First-principles data

Calculations on SrPdCdGa₂ intermetallic (P4/nmm) with PET-OMat-S (machine-learned potential) yield a V/N of 22.5 Å³ per atom. Calculations on ordered W₀.₅Mo₀.₅ (Cmmm) with PBEsol yield a V/N of 15.5 Å³ per atom.